hybrid DFT (HSE06) predicts that the Sc–H complex (Sc_Hf–Hᵢ) in HfO₄Zr [Pc, monoclinic] (polar orthorhombic phase, Hf and Zr in alternate (001) planes, charge -1, spin 1/2, about C1 symmetry, nucleus: Zr with 7 O at 2.05 to 2.25 Å, 3.54 Å from the atom with the most spin) (remark: not checked against measurements; this charge is never the stable one) has a ⁹¹Zr nuclear quadrupole coupling constant (NQCC) of -21.0 MHz and an electric field gradient asymmetry parameter of 0.50.
r²SCAN on HSE06 geometries predicts that the P–vacancy complex (P_Si–V_Si) in zircon (O₄SiZr) (charge 0, spin 1/2, about Cs symmetry, nucleus: Zr with 8 O at 2.11 to 2.26 Å, 2.15 Å from the atom with the most spin) has a ⁹¹Zr nuclear quadrupole coupling constant (NQCC) of -22.3 MHz and a net spin within the atom's Voronoi cell of -0.021 electrons.
r²SCAN on HSE06 geometries predicts that a substitutional Pt impurity at the Zr site (Pt_Zr) in monoclinic O₂Zr [P2₁/c, monoclinic] (charge -1, spin 1/2, about C1 symmetry, nucleus: Zr with 7 O at 1.99 to 2.32 Å, 3.97 Å from the atom with the most spin) (remark: not checked against measurements; this charge is never the stable one) has a ⁹¹Zr nuclear quadrupole coupling constant (NQCC) of -31.2 MHz.